When AgAuAl2O4 [P-6m2] is calculated with DFT-r2SCAN, the VB1–VB2 splitting is 1.31 eV.

When RbTl(CO3)2 [C2/c] is calculated with DFT-r2SCAN, the VB1–VB2 splitting is 0.00 eV.

When monoclinic AcDyRb2Se4 [P2/m] is calculated with r²SCAN+rVV10, the VB1–VB2 splitting is 0.00 eV.

When rhombohedral BaHfB2O6 [R-3c] is calculated with DFT-r2SCAN, the VB1–VB2 splitting is 0.00 eV.

When orthorhombic MnKO4 [Pnma] is calculated with DFT-r2SCAN, the VB1–VB2 splitting is 0.00 eV.

We ran DFT-r2SCAN on orthorhombic Li2SiO3 [Cmc21] and found that its VB1–VB2 splitting is 0.00 eV.

When orthorhombic TaNd3O7 [C2221] is calculated with DFT-r2SCAN, the VB1–VB2 splitting is 0.03 eV.

We ran r²SCAN+rVV10 on tetragonal Zn3CdSe4 [P-4m2] and found that its VB1–VB2 splitting is 0.00 eV.

We ran r²SCAN+rVV10 on monoclinic C7H8N2O2 [Cc] and found that its VB1–VB2 splitting is 0.00 eV.

When orthorhombic TlRbS [Pnma] is calculated with r²SCAN+rVV10, the VB1–VB2 splitting is 0.00 eV.

We ran DFT-r2SCAN on monoclinic Ta2CaSr3O9 [P21/c] and found that its VB1–VB2 splitting is 0.00 eV.

When RbCaLaCl6 [P-31c] is calculated with r²SCAN+rVV10, the VB1–VB2 splitting is 0.00 eV.

We ran DFT-r2SCAN on rhombohedral Sn2NaKF6 [R3] and found that its VB1–VB2 splitting is 0.31 eV.

When BaCe2ZnN4 [Cmcm] is calculated with DFT-r2SCAN, the VB1–VB2 splitting is 0.00 eV.

When C10H7NO2 [P-1] is calculated with r²SCAN+rVV10, the VB1–VB2 splitting is 0.14 eV.

We ran r²SCAN+rVV10 on rhombohedral CeBaP2 [R-3m] and found that its VB1–VB2 splitting is 0.00 eV.

When trigonal HgCeBr6 [P-31m] is calculated with r²SCAN+rVV10, the VB1–VB2 splitting is 0.00 eV.

We ran DFT-r2SCAN on InB5O8(OH)2 [C2] and found that its VB1–VB2 splitting is 0.07 eV.

When C12H17NO5S [P-1] is calculated with r²SCAN+rVV10, the VB1–VB2 splitting is 0.00 eV.

When C12H9BrO [Cc] is calculated with r²SCAN+rVV10, the VB1–VB2 splitting is 0.00 eV.

When tetragonal AlTlSe2 [I4/mcm] is calculated with r²SCAN+rVV10, the VB1–VB2 splitting is 0.45 eV.

When monoclinic DySCl [P21/c] is calculated with DFT-r2SCAN, the VB1–VB2 splitting is 0.00 eV.

We ran DFT-r2SCAN on orthorhombic AlRbH2 [Pnma] and found that its VB1–VB2 splitting is 0.00 eV.

When triclinic Na2S2O7 [P-1] is calculated with DFT-r2SCAN, the VB1–VB2 splitting is 0.03 eV.

We ran DFT-r2SCAN on hexagonal PrP3O9·3H2O [P-6] and found that its VB1–VB2 splitting is 0.08 eV.

We ran DFT-r2SCAN on CoGeS [P21/c] and found that its VB1–VB2 splitting is 0.00 eV.

We ran r²SCAN+rVV10 on triclinic C12H8F2N2O2 [P-1] and found that its VB1–VB2 splitting is 0.00 eV.

When cubic Rb2GeCl6 [Fm-3m] is calculated with r²SCAN+rVV10, the VB1–VB2 splitting is 0.00 eV.

We ran DFT-r2SCAN on tetragonal ReLiK2O4 [I-4] and found that its VB1–VB2 splitting is 2.34 eV.

We ran r²SCAN+rVV10 on monoclinic Sn2PbSrSe4 [P2/m] and found that its VB1–VB2 splitting is 1.60 eV.

When Cs3GeF7 [P4/mbm] is calculated with DFT-r2SCAN, the VB1–VB2 splitting is 0.00 eV.

When rhombohedral NH4Zr2P3O12 [R3c] is calculated with DFT-r2SCAN, the VB1–VB2 splitting is 0.00 eV.